Simulation summary

Formula	Space group	Case	Theory	Remark	Result
[Cu(H₂O)₆]²⁺ + CH₂N₅⁻ = [Cu(CH₂N₅)(H₂O)₅]⁺ + H₂O (aqueous)	-	ligand, in any protonation state: 5-aminotetrazolate	PBE0-D3(BJ)/SMD//B3LYP-D4 with no outer waters	the same calculation in ωB97M-V/SMD missed its lab check; the method's mean absolute error on like measurements is 8.8 log units	common logarithm of the equilibrium binding constant at 25 °C 9.9
reduced-density amorphous InGaZnO₄ (ρ = 5.53 g cm⁻³)	-	O atom (bonded to 2 In, 1 Ga and 1 Zn; 3.73 Å from the defect) (the lower in coupling of 2 such) at interstitial H (charge +1; as a hydroxyl; nearest metals Zn at 2.3 Å, Zn at 2.4 Å, In at 2.5 Å, Ga at 2.7 Å and Ga at 3.4 Å)	LAK on r2SCAN geometries	such values missed their lab check; a learned potential made the glass	¹⁷O quadrupolar coupling constant C_Q 2.61 MHz
the reaction CN* → C* + N* on Ru(10-15)	-	-	RPBE//rev-vdW-DF2	-	barrier height from the adsorbed reactant to the transition state 1.39 eV
vitreous Si₂N₂O	-	one Ne atom, site of lowest insertion energy in one supercell, nearest atom of the unperturbed glass 2.56 Å from its center, tightest contact Ne–O 2.62 Å	PBE0-D3(BJ) on r2SCAN+rVV10 geometries	not checked against measurements; a learned potential made the glass	ΔE_sol (free gas → dissolved state, negative if exothermic) 0.09 eV
tetragonal rutile SnO₂	-	point defect Al_Sn, charge 0, spin 1/2, about C2v symmetry, nucleus: Sn with 6 O at 2.06 to 2.09 Å, 4.14 Å from the atom with the most spin, mean of 4 alike	DD-PBE0 on HSE06 geometries	the isotropic part lacks core polarization	isotropic ¹¹⁹Sn hyperfine coupling constant A_iso 11.2 MHz; ¹¹⁹Sn dipolar hyperfine coupling T (A∥ = a_iso + 2T) -0.39 MHz
wurtzite GaN with 2.08% Li and 4.17% Hf on the cation sublattice	-	cell and ions relaxed to zero stress, single Ga₄₅Hf₂LiN₄₈ SQS cell	DFT-r2SCAN	not checked against measurements	thickness-mode electromechanical coupling coefficient kt² 2.0 %
Si(100)-(2×1):H with one H on each dimer atom	-	etch step (*Ge)2(*SiH)SiH + H2O2(g) → (*Ge)2SiH(OH) + *SiH(OH) (H2O2 breaking the Si-Si dimer bond; Ge in place of two of the site's Si neighbours), 1.18 nm² surface cell	RPBE//r2SCAN+rVV10	r2SCAN+rVV10 missed its lab check on barriers; a higher saddle may lie on the way; a lower path may exist; its electronic state is in doubt; other bonds change too; the etchant has already bound at the start; the saddle may be that of another motion	Ea from an intermediate 1.74 eV; transition-state energy relative to the separated reactants 1.01 eV
dissociation of adsorbed AlHCl into adsorbed AlCl and H on Co(0001)	-	-	r2SCAN+rVV10//rev-vdW-DF2	this method puts whole depositions too far uphill	reaction energy at infinite separation of the adsorbed species -0.88 eV
single Ni atom on freestanding 1H-WSe₂ monolayer with one Se vacancy in the top Se layer	-	-	RPBE on r2SCAN+rVV10 geometries	the same calculation in r2SCAN+rVV10 missed its lab check; the path crosses beside the opening	saddle-point energy for passing through, measured from the free-atom limit -0.54 eV; energy of the penetration transition state referenced to the adatom on the pristine sheet 1.47 eV
SiHCl₃* → SiCl₃* + H* on the Si-terminated C54-TiSi₂(111) surface	-	-	RPBE//rev-vdW-DF2	an adsorbed state has a lower form, perhaps behind a barrier; a pose with a barely broken bond is lower; an earlier saddle may be higher; only an estimate, as no saddle converged; the reactant is unbound in this method, so this means little	barrier height from the adsorbed reactant to the transition state 0.24 eV
amorphous SiO₂ with 4.1 OH/nm²	-	H2O adsorbed on a full inhibitor layer of bis(dimethylamino)dimethylsilane (bound by SiMe2(NMe2)2 + H* → SiC4H12N* + C2H7N; 2.1 per nm²), 1.45 nm² supercell	rev-vdW-DF2//r2SCAN+rVV10	r2SCAN+rVV10 missed its lab check on layers' densities and losses; one patch of a glass that a learned potential made; the slab has a lower form	energy change on adsorption of the intact molecule (negative if bound) -0.63 eV
baddeleyite-type HfO₂	-	point defect Zr_Hf, charge -1, spin 1/2, about C1 symmetry, nucleus: Hf with 7 O at 2.05 to 2.25 Å, 3.57 Å from the atom with the most spin	r2SCAN on HSE06 geometries	-	N↑ − N↓ in the atom's Voronoi cell 0.014 electrons
single antimony solute atom on a substitutional site 2.1 Å below the (111) surface of copper	-	-	rev-vdW-DF2	-	vertical offset of Sb above the highest atoms of the clean substrate -1.98 Å; Sb offset from the lattice site 0.08 Å; r(Sb–nearest Cu) 2.61 Å; Bader net atomic charge Q(Sb) 0.20 e; maximum relaxation distance of any host atom 0.26 Å
interstitial O in amorphous In-Ga-Zn oxide (In:Ga:Zn = 1:4:1)	-	at a site where it rests at charge 0 as a peroxide ion, with O bonded to Ga at 1.92 Å, Ga at 1.95 Å, and O bonded to Ga at 2.03 Å, Zn at 2.06 Å, Fermi level at the conduction band minimum, against ½O2	DFT-HSE06	a learned potential made the glass; not checked against measurements, and a related check on crystals missed; one site in one model	formation energy in charge state 0 0.77 eV; formation energy in charge state -2 -1.17 eV
layered hexagonal GaN alloyed with B (16.7% of the cation sublattice), flat layers imposed	-	in-plane cell vectors of the wurtzite phase's (0001) plane scaled by -2% biaxial strain, one special quasi-random Ga₄₀B₈N₄₈ cell	DFT-PBEsol	not checked against measurements	a lattice parameter 3.012 Å; c lattice parameter 5.795 Å
monoclinic ZrO₂	-	point defect Cl_O, charge 0, spin 1/2, on the O site with 3 Zr at a mean 2.09 Å, about C1 symmetry, nucleus: Zr with 6 O at 2.10 to 2.27 Å and 1 Cl at 2.44 Å, with the most spin	DD-PBE0 on HSE06 geometries	not checked against measurements	⁹¹Zr quadrupole coupling constant CQ -24.4 MHz
the gas-phase dissociative ionization e⁻ + IrO2(OH)2 → IrO2(OH) + OH⁺ + 2 e⁻	-	-	PBE0-D3(BJ)//ωB97X-D3(BJ)	not checked against measurements	0 K thermochemical limit for the reaction 14.68 eV
the aqueous cleavage of the Si-Si bond of SiF3-SiH3 (a cluster model of silicon) by OH⁻	-	3 further explicit waters, etchant at 1 mol/L, associative path	LC-ωPBE-D3(BJ)/SMD//B3LYP-D4	this method missed its lab check	ΔG‡(25 °C, largest rise from reactants or any earlier minimum) 91.6 kJ mol⁻¹; per-bond log10 TST rate (rate in s⁻¹) for 1 M etchant at T = 25 °C -3.2
substitutional N at the O site in a-InGaZnO with In:Ga:Zn = 2:1:1	-	oxygen position formerly bound to four indium atoms at 2.10, 2.17, 2.19 and 2.38 Å, Fermi level at the bottom of the conduction band, relative to half a molecule each of N₂ and O₂	DD-PBE0	a learned potential made the glass; not checked against measurements, and a related check on crystals missed; one site in one model; includes a lasting rearrangement of the glass	formation energy in charge state +1 6.05 eV
β-Si₃N₄(0001) substrate with reactive-site densities of 6.0 NH₂/nm² and 6.0 NH/nm²	-	reaction N-Zr(NMe2)3* + NH3 → N-Zr(NH2)(NMe2)2* + HNMe2 (co-reactant's ligand exchange; following N-H* + Zr(NMe2)4 → N-Zr(NMe2)3* + HNMe2; the grafted Zr is bonded to one NH and one NH2 of the surface), 1.50 nm² surface cell	r2SCAN+rVV10	-	ZPE correction to the adsorption energy of the unreacted adsorbed state 0.10 eV; zero-point correction to ΔE_rxn, from the separated reactants to the separated products 0.08 eV
cyclo[CCCH₂CCCHCHCH](a) → CH₂CCCHCHCHCC(a) step on an IrAl(110) slab with mixed Al–Ir termination	-	-	r2SCAN+rVV10//rev-vdW-DF2	not checked against measurements	reaction energy at infinite separation of the adsorbed species 0.03 eV
AlPt₂	Pnma, No. 62	structure optimized with r2SCAN, axes chosen so that c > a > b	HSE06 + Boltzmann transport with a constant mean free path	the same calculation in r2SCAN missed its lab check; a component's sign depends on the scattering that is assumed	normal Hall coefficient at 295 K (low field along a, negative for n-type conduction) 1.60 ×10⁻¹⁰ m³/C; ordinary RH (B ∥ b, B → 0, 295 K) 2.89 ×10⁻¹⁰ m³/C; ordinary weak-field Hall coefficient at 295 K with the field along the c axis (negative for electron-like carriers) -0.826 ×10⁻¹⁰ m³/C; orientationally averaged weak-field ordinary Hall coefficient at 295 K 1.22 ×10⁻¹⁰ m³/C
Ti2N	P42/mnm	Li migration by the vacancy mechanism, on Ti's site, paired with a vacancy of Ti	DFT-r2SCAN	not checked against measurements; activation energies built on it missed their lab check	Em (3D) 2.34 eV; maximum saddle-point energy of the dopant-moving jumps, with the lowest dopant–vacancy pair as zero 1.00 eV
Ni(CO)₂ on Ni/Si-terminated NiSi(111)	-	-	rev-vdW-DF2	this method missed its lab check	E_form using solid Ni and CH₄, H₂O and H₂ gases as references 2.47 eV